Calculated properties

r2SCAN+rVV10 run on a-HfO2 (6.7 OH/nm²) bearing O-MoO2Br* from O-H* + MoO2Br2 → O-MoO2Br* + HBr, H2 adsorbed, 1.19 nm² supercell (remark: not checked against measurements; one patch of a glass that a learned potential made) finished: adsorption energy for molecular (undissociated) adsorption, negative if favourable = -0.13 eV